Simulation summary

PBE+U run on orthorhombic MgGdPb (space group Pnma, No. 62) finished: formation energy per atom = -0.39 eV atom⁻¹